Computed values

- free-standing wurtzite (P6_3mc) GaN(0001) slab with 10 cation layers, 2×2 cell, adsorbates: OH⁻ (positive face) and H⁺ (negative face), coverage 3 per 35 Å² on each face: r²SCAN+rVV10 (remark: not checked against measurements) effective coordination number (ECoN) of cation layer 1 from the positive polar face 3.9, effective coordination number (ECoN) of cation layer 2 from the positive polar face 4.0, effective coordination number (ECoN) of cation layer 3 from the positive polar face 4.0, effective coordination number (ECoN) of cation layer 4 from the positive polar face 4.0, effective coordination number (ECoN) of cation layer 5 from the positive polar face 4.0, effective coordination number (ECoN) of cation layer 6 from the positive polar face 4.0